Calculated properties

HgZnTe2 [#160], (11-20) slab, thickness t = 6.8 Å by DFT-PBE => surface energy 0.16 J/m2
SnGeO4 [P-421m], (100) surface, 9.2 Å film by rigid-ion Morse (force field) => surface energy 2.04 J/m2